Calculated properties

Q: What does RPBE//r2SCAN+rVV10 give for the etch step COF2(g) → COF (on 1 Cu and 1 O) + F (on 2 Cu), with the surface's Cu-Cu formed, and Cu-Cu, Cu-Cu, Cu-O and Cu-O parted (COF2 breaking its C-F bond) on pristine Cu2O(111) surface (lateral cell area of 1.24 nm²) (remark: not checked against measurements; the path starts from an adduct; the reference surface relaxed to a lower form; the saddle covers only a later part of the step; the saddle covers only part of the step; the surface is metastable, as it has a lower form)?
A: The Eb,rev is 1.50 eV.

Q: What does RPBE//r2SCAN+rVV10 give for the etch step *TiF + *O + HF(g) + HF(g) → *TiF-F + *O-H + HF(g) (HF splitting its H-F bond over TiF and O, with a second HF as the proton's relay) on fluorinated anatase TiO2(001), with 4.7 terminal F per nm² (1.28 nm² cell) (remark: not checked against measurements; a higher saddle may lie on the way; the saddle covers only a later part of the step; the saddle covers only part of the step)?
A: The activation energy of the reverse reaction, measured from an intermediate is 0.49 eV.

Q: What does r2SCAN+rVV10 give for the reaction TiCl4 → TiCl3* + Cl* (dissociative adsorption) on bare GaN(10-10) (periodic cell with a 0.99 nm² cross section) (remark: this method missed its lab check on barriers; a higher saddle may lie on the way; other bonds change too; the saddle covers only a later part of the step; the saddle covers only part of the step)?
A: The Ea (reverse) is 0.28 eV.

Task: estimate the RPBE//r2SCAN+rVV10 result for the etch step F(g) → F (on the site's own Ge), with none of the surface's bonds parted (the first reaction of F• near the Ge-Ge back bond of (*Ge)3GeCl) on (111)-oriented germanium in which every top surface atom carries one Cl atom (periodic slab with a lateral area of 1.25 nm²) (remark: r2SCAN+rVV10 missed its lab check on barriers; a barrierless path may exist; a state is metallic, and so sensitive to the k-mesh; another bond may react more easily; semilocal DFT tends to lower or remove radicals' barriers; the etchant has already bound at the start; the saddle covers only part of the step; the saddle may be that of another motion).
Answer: Ea (reverse) 0.05 eV

Q: What does r2SCAN+rVV10 give for the etch step (*N)2SiF2 + HCl(g) → (*N)SiClF2 + *NH (HCl breaking the Si-N back bond; once the site has reacted with 1 HF; the site also has a dative bond to *NH2) on β-Si3N4(0001) with 6.0 F and 6.0 NH per nm² (1.50 nm² cell) (remark: this method missed its lab check on barriers; other bonds change too)?
A: The Ea (reverse) is 2.95 eV.

Q: What does r²SCAN give for oxygen vacancy (V_O) in the vicinity of the Al2O3/Si(001) interface (0.5 Å into the amorphous Al2O3 from interface 2, the lower (001) face of Si against Al2O3, total charge +1, reaction: H in the O vacancy → the vacancy + H on a nearby anion) (remark: one path at one site in one model; the products have a lower arrangement; not checked against measurements)?
A: The ETS − EFS is 1.62 eV and the reaction energy ΔEr (EFS − EIS) is -0.14 eV.

Task: estimate the rev-vdW-DF2//r2SCAN+rVV10 result for the reaction OH* + NH3 → NH2* + H2O (surface group's replacement) on hydroxylated hexagonal La2O3(0001), with 10.0 OH per nm² (1.20 nm² cell) (remark: not checked against measurements; a higher saddle may lie on the way; a lower path may exist; the product isn't quite the equation's; the saddle covers only a later part of the step; the saddle covers only part of the step).
Answer: Eb,rev referenced to the adsorbed products 0.01 eV

Q: What does RPBE//r2SCAN+rVV10 give for the etch step (*O)3Si(OH) + HF(g) + NH3(g) → (*O)2SiF(OH) + *OH + NH3(g) (HF breaking the Si-O back bond, with NH3 as the proton's relay) on a-SiO2 with 4.1 OH/nm² (site with one Si atom initially bonded to four O atoms (1.60, 1.63, 1.64, 1.64 Å), 1.45 nm² surface cell) (remark: r2SCAN+rVV10 missed its lab check on barriers; a higher saddle may lie on the way; one patch of a glass that a learned potential made; one site of one small amorphous model; the saddle covers only a later part of the step; the saddle covers only part of the step; the surface is metastable, as it has a lower form)?
A: The reverse barrier height referenced to the adsorbed products is 0.68 eV.

Q: What does r2SCAN+rVV10 give for the ligand transfer Cl* + Si(CH3)3(NMe2) → NMe2* + SiCl(CH3)3, which hands NMe2 to a top Hf atom (originally bonded to 4 O and 3 Cl) on Cl-terminated m-HfO2(-111) (9.2 Cl nm⁻²) (lateral cell area of 1.31 nm²) (remark: this method missed its lab check on barriers; a far lower form of the product probably exists; a higher saddle may lie on the way; includes the strain of a crowded layer)?
A: The reverse barrier height referenced to the adsorbed products is 1.23 eV.

Task: estimate the RPBE//r2SCAN+rVV10 result for the etch step *Al + *OH + HF(g) + NH3(g) → *Al-F + H2O(g) + NH3(g) (HF turning OH into H2O, with NH3 as the proton's relay) on (OH + H)/AlN(10-10) (1 OH per top Al site, 1 H per top N site) (periodic slab with a lateral area of 0.93 nm²) (remark: not checked against measurements; a higher saddle may lie on the way; the saddle covers only a later part of the step; the saddle covers only part of the step; the surface is metastable, as it has a lower form).
Answer: reverse activation barrier with respect to the adsorbed final state 0.47 eV

Task: estimate the r²SCAN result for a Si dangling bond (backed by one Ge, one O and one Si) near the interface of HfO2/SiO2 on Si0.5Ge0.5(001) strained to Si (0.4 Å into the Si0.5Ge0.5 from interface 4, the lower (001) face of Si0.5Ge0.5 against SiO2, total charge 0, reaction: among the atoms of Si• + HF, a step that breaks Hf-F and forms Si-F) (remark: one path at one site in one model; a more direct path may be much lower; the products have a lower arrangement; not checked against measurements).
Answer: ETS − EFS 0.80 eV

Q: What does r²SCAN give for a Si dangling-bond site (neighbours: two O, one Ge) near the SiO2-on-Ge(001) interface (1.1 Å into the amorphous SiO2 from interface 2, total charge +1, reaction: Si-H → bare Si + H in a nearby bond) (remark: one path at one site in one model; a route with other bond changes is lower; the climb out of an intermediate well exceeds this barrier; more than one step, with one saddle converged; the same calculation in HSE06 missed its lab check)?
A: The ETS − EFS is 0.26 eV.

Q: What does r²SCAN give for near-interface V_O, SiO2 on the polar faces of Al0.25Ga0.75N (1.1 Å into the amorphous SiO2 from interface 2, the N face, (000-1), of Al0.25Ga0.75N against SiO2, total charge 0, reaction: Si-Si + H2O → Si-OH + H-Si) (remark: one path at one site in one model; the bonds that change differ from those named; an end point may not be fully relaxed; more than one step, with one saddle converged; the path dips below its end; not checked against measurements)?
A: The ETS − EFS is 1.60 eV.

Task: estimate the HSE06-D3(BJ)//r2SCAN+rVV10 with a CCSD(T) cluster correction result for the etch step (*Si)SiCl3 → *SiCl + SiCl2(g) (SiCl2 leaving; once the site has reacted with 2 HCl) on (110)-oriented silicon in which every top surface atom carries one H atom (periodic slab with a lateral area of 1.25 nm²) (remark: r2SCAN+rVV10 missed its lab check on barriers; a higher saddle may lie on the way; a lower path may exist; may include the relief of strain in an etched pit; other bonds change too).
Answer: reverse activation barrier with respect to the adsorbed final state 1.64 eV

Q: What does HSE06-D3(BJ)//r2SCAN+rVV10 give for the reaction Mg(C5H5)2(g) + NH2* → NH(MgC5H5)* + C5H6(g) (exchange with a surface group; the two bonds swap partners) at a surface Ga atom on otherwise bare In0.25Ga0.75N(10-10) (with an H-terminated N neighbour, 1.39 nm² supercell) (remark: not checked against measurements; a higher saddle may lie on the way; a lower path may exist; crowded by its periodic images; one random arrangement of the alloy; the saddle covers only a later part of the step; the saddle covers only part of the step)?
A: The Eb,rev referenced to the adsorbed products is 0.51 eV.

Task: estimate the r²SCAN result for nitrogen vacancy near the Al2O3/GaN(0001) interface (6.1 Å into the GaN from interface 2, the N face, (000-1), of GaN against Al2O3, total charge +2, reaction: H in the N vacancy → the vacancy + H on a nearby anion) (remark: one path at one site in one model; the products have a lower arrangement; not checked against measurements).
Answer: ETS − EFS 0.88 eV and reaction energy ΔEr (EFS − EIS) 1.41 eV

Q: What does HSE06 give for a Si dangling bond (backed by three O) near the interface of SiO2 on Si0.5Ge0.5(001) strained to Si (3.6 Å into the amorphous SiO2 from interface 2, total charge 0, reaction: Si-F + H2O → Si-OH + HF) (remark: one path at one site in one model; the products have a lower arrangement; not checked against measurements)?
A: The ETS − EFS is 0.61 eV and the reaction energy ΔEr (EFS − EIS) is 0.68 eV.

Q: What does RPBE give for an O vacancy near the interface of amorphous Al2O3 on SnO(001) (2.7 Å into the amorphous Al2O3 from interface 1, total charge 0, reaction: the O vacancy + H2 → 2 H on its cations) (remark: one path at one site in one model; the products have a lower arrangement; not checked against measurements)?
A: The ETS − EFS is 1.31 eV and the reaction energy ΔEr (EFS − EIS) is -0.75 eV.

Q: What does rev-vdW-DF2//r2SCAN+rVV10 give for the reaction O-H* + Ta(NMe2)5 → O-Ta(NMe2)4* + HNMe2 (first ligand exchange) on hydroxylated β-Ga2O3(010), with 5.8 terminal OH and 5.8 bridging OH per nm² (1.37 nm² cell) (remark: r2SCAN+rVV10 missed its lab check on barriers; other bonds change too)?
A: The Eb,rev referenced to the adsorbed products is 0.60 eV.

Task: estimate the r²SCAN result for a single O vacancy in the near-interface region of an amorphous SiO2/(-201)-oriented β-Ga2O3 structure (5.1 Å into the amorphous SiO2 from interface 1, total charge +1, reaction: Si-H-Si → Si-Si + H on a nearby anion) (remark: one path at one site in one model; the products have a lower arrangement; not checked against measurements).
Answer: ETS − EFS 1.62 eV and reaction energy ΔEr (EFS − EIS) 0.82 eV

Q: What does r²SCAN give for oxygen vacancy (V_O) in the vicinity of the HfSiO4/Si(001) interface (2.7 Å into the amorphous HfSiO4 from interface 1, the upper (001) face of Si against HfSiO4, total charge +1, reaction: H in the O vacancy → the vacancy + H on a nearby anion) (remark: one path at one site in one model; the products have a lower arrangement; not checked against measurements)?
A: The ETS − EFS is 0.19 eV and the reaction energy ΔEr (EFS − EIS) is 1.73 eV.

Task: estimate the r2SCAN+rVV10 result for the reaction O-Hf(NMe2)3* + H2O → O-Hf(NMe2)2(OH)* + HNMe2 (co-reactant's ligand exchange; following O-H* + Hf(NMe2)4 → O-Hf(NMe2)3* + HNMe2; the grafted Hf is bonded to one O and one OH of the surface) on a-Ta2O5 with 4.7 OH/nm² (1.27 nm² slab cell) (remark: this method missed its lab check on barriers; a barrierless path may exist; a lower path may exist; one patch of a glass that a learned potential made; other bonds change too; the starting surface has a lower form).
Answer: Eb,rev referenced to the adsorbed products 1.02 eV and ΔE‡_overall, largest rise from any state to a subsequent one, desorption step included 0.49 eV

Q: What does HSE06-D3(BJ)//r2SCAN+rVV10 give for the etch step *ZnF + *O + HF(g) + H2O(g) → *ZnF-F + *O-H + H2O(g), where F is shared with Zn and Zn (HF splitting its H-F bond over ZnF and O, with H2O as the proton's relay) on fluorinated ZnO(0001) (wurtzite) with a bridging-F coverage of 5.6 nm⁻² (initial O–Zn bond lengths of 1.94, 2.01, 2.04 and 2.05 Å for one O at the site, 1.08 nm² cell) (remark: not checked against measurements; a barrierless path may exist; a higher saddle may lie on the way; the barrier may be largely the molecule's release from another site; the polar slab has an unscreened field; the saddle covers only a later part of the step; the saddle covers only part of the step)?
A: The reverse activation barrier with respect to the adsorbed final state is 0.69 eV.

Q: What does HISS give for an O vacancy in the near-interface region of amorphous Al2O3 on a single MoS2 layer (1.5 Å into the amorphous Al2O3 from interface 1, total charge +2, reaction: H in the O vacancy + H on a nearby anion → the vacancy + H2) (remark: one path at one site in one model; may include a change elsewhere in the stack; the products have a lower arrangement; not checked against measurements)?
A: The ETS − EFS is 0.79 eV and the reaction energy ΔEr (EFS − EIS) is 0.82 eV.

Task: estimate the r2SCAN+rVV10 result for near-interface oxygen vacancy in a-Al2O3/a-SiO2 (6.1 Å into the amorphous SiO2 from interface 1, total charge 0, reaction: among the atoms of Si-Si + H2O, a step that breaks O-H and forms Si-H) (remark: one path at one site in one model; a more direct path may be much lower; may include a change elsewhere in the stack; the top is that of the reactants' approach, before the bond breaks; the bond breaks after this top; not checked against measurements).
Answer: ETS − EFS 3.47 eV

Task: estimate the HSE06 result for V_O near the SiO2/4H-SiC interface, polar (0001) and (000-1) faces (2.6 Å into the amorphous SiO2 from interface 2, the C face, (000-1), of 4H-SiC against SiO2, total charge 0, reaction: Si-Si + H2O → Si-OH + H-Si) (remark: one path at one site in one model; an end point may not be fully relaxed; the top is that of the reactants' approach, before the bond breaks; the bond breaks after this top; not checked against measurements).
Answer: ETS − EFS 2.85 eV

Q: What does r²SCAN give for an O vacancy near the interface of orthorhombic HfO2(100) on amorphous SiO2 (3.0 Å into the orthorhombic HfO2 from interface 1, total charge 0, reaction: among the atoms of the O vacancy + H2, a step that breaks Hf-H and forms Hf-H and Hf-H) (remark: one path at one site in one model; a more direct path may be much lower; a doubtful saddle; no saddle lies above both ends; not checked against measurements)?
A: The ETS − EFS is 0.58 eV.

Task: estimate the rev-vdW-DF2//r2SCAN+rVV10 result for the reaction O-H* + SiH3(NiPr2) → O-SiH3* + HNiPr2 (first ligand exchange) on 4H-SiC(0001) with 1 ML OH (one per top Si atom) (0.98 nm² slab cell) (remark: r2SCAN+rVV10 missed its lab check on barriers; a higher saddle may lie on the way; a lower path may exist; on the hexagonally stacked one of this polytype's two terraces; the by-product is still bonded).
Answer: Eb,rev referenced to the adsorbed products 0.34 eV